Computed values

* an isolated pair of neutral He and Te atoms, lowest electronic state found, relative to the separate atoms: scalar-relativistic MP2 (remark: not checked against measurements) pair potential V(r) at r = 0.35 Å 624.3 eV, pair potential V(r) at r = 0.4 Å 444.6 eV, pair potential V(r) at r = 0.45 Å 326.9 eV, pair potential V(r) at r = 0.5 Å 247.2 eV, pair potential V(r) at r = 0.6 Å 149.3 eV, pair potential V(r) at r = 0.7 Å 92.61 eV
* the gas-phase dissociative ionization e⁻ + ScCl3(OH2) → ScCl3⁺ + H2O + 2 e⁻: r²SCAN-D4//ωB97X-D3(BJ) (remark: not checked against measurements) thermochemical reaction threshold ΔE(0 K) 11.88 eV
* an O vacancy near the interface of amorphous Al2O3 on amorphous In3GaZn2O8, 0.4 Å into the amorphous Al2O3 from interface 1, total charge +1, reaction: H in the O vacancy → the vacancy + H on a nearby anion: r²SCAN (remark: one path at one site in one model; only H's modes are counted; not checked against measurements) forward-barrier shift from zero-point motion with hydrogen -0.046 eV, ZPE correction to the forward barrier (D) -0.033 eV, ΔZPE of the reverse barrier with hydrogen -0.166 eV, change in reverse barrier height due to zero-point energy, D case -0.117 eV, ZPE correction to the reaction energy (H) 0.120 eV, ZPE correction to the reaction energy (D) 0.085 eV
* 180° domain wall on the (11$\bar{2}$0) plane in wurtzite Zn$_{0.750}$Mg$_{0.250}$O, {11-20} inversion domain boundary, 240 sites, one random draw of the alloy disorder: LDA on r²SCAN+rVV10 geometries (remark: not checked against measurements) domain wall formation energy (DWE) 206 mJ/m², average activation energy per unit wall area for moving a flat domain wall by one step 127 mJ/m²
* gaseous TeCl(OMe), name: chloro(methoxo)tellurium: B2GP-PLYP-D3(BJ)//ωB97X-D3(BJ) (remark: not checked against measurements) vertical IE 8.48 eV, AIE 8.27 eV, vertical first electron affinity 0.39 eV, EA_ad 1.95 eV, VDE (anion) 3.20 eV
* short-circuited Ru(0001)/Hf$_{0.5}$Zr$_{0.5}$O$_{2}$(111)/Ru(0001) capacitor with a polar Pca2_1 film, 6 cation planes thick, ordered alloy, hcp Ru strained to fit the film, abrupt single-domain model, polarization counted from cubic fluorite, polarized from bottom to top, with one added H atom just above cation plane 5 from the bottom (by its place in the cubic fluorite), one per 45 Å², neutral cell, planes counted from the interface that the polarization points away from: r²SCAN+rVV10 (remark: not checked against measurements) ΔE$_{band}$ relative to E$_{F}$ at cation plane no. 1 (defective − defect-free) -0.03 eV, ΔE$_{band}$ relative to E$_{F}$ at cation plane no. 2 (defective − defect-free) -0.08 eV, ΔE$_{band}$ relative to E$_{F}$ at cation plane no. 3 (defective − defect-free) -0.15 eV, ΔE$_{band}$ relative to E$_{F}$ at cation plane no. 4 (defective − defect-free) -0.21 eV, ΔE$_{band}$ relative to E$_{F}$ at cation plane no. 5 (defective − defect-free) -0.29 eV, ΔE$_{band}$ relative to E$_{F}$ at cation plane no. 6 (defective − defect-free) -0.12 eV
* elementary step CH$_{3}$C* → CH$_{3}$* + C* on NiSi$_{2}$(111) with Si termination: RPBE//rev-vdW-DF2 (remark: not checked against measurements) ΔE of reaction with adsorbates at infinite separation 0.33 eV
* reaction RhBr(g) → Rh(g) + Br(g): B2GP-PLYP-D3(BJ)//ωB97X-D3(BJ) (remark: not checked against measurements; includes a large, rough spin-orbit shift; a ground state's spin is unsure; an atom's spin-orbit lowering may be too small) bond cleavage energy at 0 K 3.06 eV
* a single Co adatom on one layer of pseudomorphic Nb on Mo(110): transition-state theory on r²SCAN+rVV10 (remark: not checked against measurements; functionals disagree on its spin; the added element's arrangement is assumed) k$_{hop}$ per path along the easiest direction (T = 25 °C) 6.4e+06 s⁻¹, k$_{hop}$ per path along the easiest direction (T = 100 °C) 8e+07 s⁻¹, k$_{hop}$ per path along the easiest direction (T = 250 °C) 1.4e+09 s⁻¹, k$_{hop}$ per path along the easiest direction (T = 400 °C) 7.1e+09 s⁻¹
* α-cristobalite SiO$_{2}$(101) slab with single (Q3) silanols at a coverage of 4.9 nm⁻², O atom (in Cl3HMoO; bonded to H and Mo; accepting an H bond from O, donating an H bond to O) of the adsorbed product of the step O-MoCl4* + H2O → O-MoCl3(OH)* + HCl (earlier: MoCl5 binds at O-H and loses Cl as HCl), adsorbate coverage of 0.61 per nm²: r²SCAN ΔSCF on r²SCAN+rVV10 geometries (remark: not checked against measurements; the product may have lower forms) O 1s chemical shift referenced to the oxygen atom bonded to 2 H in the free H$_{2}$O molecule -2.11 eV, O 1s CLS in the initial-state approximation, relative to O bonded to 2 H in an isolated H$_{2}$O molecule 1.46 eV, final-state term of ΔBE(O 1s) vs. gas-phase H$_{2}$O (reference O bonded to 2 H) -3.57 eV
* amorphous InGaZnO$_{4}$ with a low mass density of 4.75 g cm⁻³, 9 O atoms (those within 4 Å of the defect) at an O vacancy (charge 0; the missing O was bonded to 1 In and 2 Ga; nearest metals In at 1.6 Å, Ga at 1.6 Å, Ga at 2.5 Å, Ga at 3.3 Å and Ga at 3.6 Å): r²SCAN (remark: not checked against measurements; a learned potential made the glass; includes a lasting rearrangement of the glass) average defect-induced change in the initial-state O 1s binding energy of the same atoms -0.38 eV
* monoclinic (P21/c) HfO2 with Zr on 75% of the cation sites, stress-free, one quasi-random Zr24Hf8O64 cell: PBEsol shortest edge length of the pseudo-cubic unit cell 5.120 Å, intermediate pseudocubic lattice parameter 5.202 Å, longest pseudocubic lattice parameter 5.289 Å
* cyclo[C(C(CH$_{2}$)(CH$_{3}$))CHCHC(CH$_{3}$)CHCH](ads) → cyclo[C(C(CH$_{2}$)$_{2}$)CHCHC(CH$_{3}$)CHCH](ads) + H(ads) on Ru(10$\bar{1}$5): rev-vdW-DF2 (remark: this method missed its lab check) activation barrier relative to the adsorbed reactant 0.37 eV, transition-state energy referenced to the vapor-phase reactant -3.64 eV
* amorphous 2:1:2 indium-gallium-zinc oxide, Zn atom (bonded to 4 O; 3.40 Å from the defect) at an O vacancy holding one H (charge +1; as H on metal; the missing O was bonded to 3 In and 1 Zn; nearest metals Zn at 1.8 Å, In at 2.2 Å, In at 2.4 Å, In at 2.6 Å and In at 3.2 Å): r²SCAN (remark: such values missed their lab check; a learned potential made the glass) ⁶⁷Zn NQCC (C_Q) 37.9 MHz, electric field gradient asymmetry parameter 0.36
* amorphous Al$_{2}$O$_{3}$ surface bearing 7.2 OH groups per nm², reaction O-H* + MoO2Cl2 → O-MoO2Cl* + HCl at a full inhibitor layer of ethanol (bound by EtOH + OH* → C2H5O* + H2O; 5.4 per nm²), 1.11 nm² surface unit cell, gas-phase pressure of 10 Pa: transition-state theory on r²SCAN+rVV10 (remark: not checked against measurements; one patch of a glass that a learned potential made; the slab has a lower form; with estimated vibrations) log₁₀ of the net reaction rate per surface site (s⁻¹) at 250 °C, side reactions ignored 2.8, log₁₀ of the net reaction rate per surface site (s⁻¹) at 400 °C, side reactions ignored 1.9, log₁₀ of the net reaction rate per surface site (s⁻¹) at 550 °C, side reactions ignored 1.4
* isolated S⁰–Sn⁰ atom pair, lowest electronic state found, head-on collision, vs. center-of-mass energy: scalar-relativistic PBE0 (remark: not checked against measurements) r$_{min}$(E = 1000 eV) 0.572 Å, r$_{min}$(E = 3000 eV) 0.3861 Å
* amorphous 5:1:3 indium-gallium-zinc oxide, O atom (bonded to 3 In at 2.04 to 2.13 Å), sample 2, generated by quenching, no defect introduced: LAK on r²SCAN geometries (remark: such values missed their lab check; a learned potential made the glass) ¹⁷O C_Q 4.49 MHz
* bilayer of α-In2Se3-type Ga2S3 (fourfold side down) in AbBcA CaAbC stacking, stacking sequence read from the bottom up, capital letters denote anions: LDA (remark: not checked against measurements) valence-band maximum (VBM) vs. vacuum above the slab -6.927 eV, E$_{CBM}$ − E$_{vac}$ (top side) -6.710 eV
* S interstitial at the asymmetric Σ75 (3 $\bar{4}$ 0)/(2 $\bar{1}$1 10) grain boundary in fcc Cu (misorientation 52.2°), 62 sites prescreened with a machine-learned potential, this one at rank 2 from the most stable, 1.04 solute atoms per square nanometre: PBEsol (remark: not checked against measurements) segregation energy, E$_{seg}$ = E(segregated) − E(most stable site in bulk Cu) -1.02 eV
* 3C-SiC:B (F-43m, [B] = 1.5×10²¹ cm⁻³, 3.12% of Si sites), neutral dopants on a regular lattice, r2SCAN cell of the dopant-free crystal, SOC off: r²SCAN (remark: not checked against measurements) doped-to-undoped band velocity ratio at the Fermi surface, corrected for supercell band folding 1, unfolded spectral weight at the Fermi wave vector k$_{F}$ 95 %, site-projected band weight on B (Fermi surface) 1.8 %, fraction of the band on the replaced host atom prior to doping, at the Fermi surface 0.8 %
* orthorhombic Hf0.5Zr0.5O2(100) on amorphous SiO2, Si atom (bonded to 3 O at 1.61 to 1.64 Å and 1 Si at 2.46 Å; 1.2 Å from the defect's centre; 5.5 Å into the amorphous SiO2 from the interface) at an O vacancy (charge 0; 4.6 Å into the amorphous SiO2 from the interface) in a stack: HSE06 ΔSCF (remark: atoms' shifts narrowly missed their lab check; one small model of the interface; the alloy is an ordered stand-in; the frozen core made Si's shifts 12% too large in test molecules) Si 2p core-level shift with respect to the mean binding energy in the interior of a-SiO$_{2}$ without the defect -0.35 eV
* Ir(CO) adsorbed on Ir(111) with a precoverage of 5.8 CO nm⁻², 1.03 nm² of surface per periodic cell: rev-vdW-DF2 minimum Ir(ads)-Ir(surf) bond distance 2.50 Å, Ir–C bond length in the adsorbate 1.85 Å, C–O bond length in the adsorbate 1.16 Å
* ion-pair production in the gas phase (e + AsOF$_{3}$ → AsOF$_{2}$⁺ + F⁻ + e): ωB97M-V//ωB97X-D3(BJ) (remark: not checked against measurements) thermochemical reaction threshold ΔE(0 K) 11.95 eV
* Ag at the coincidence interface of Cu(111) with bcc Ta(110), one solute atom per 0.78 nm², matched at 14:10 surface cells, rotated by 10.2°, Ta strained by 3.1% and -2.7%: PBEsol (remark: the same calculation in r2SCAN missed its lab check; an idealized interface, with no sites tried inside the Ta; the conductor would break within itself first) change in ideal work of separation per segregant atom, Rice-Wang thermodynamic model, segregant on the Ta fracture surface (negative if embrittling) -0.59 eV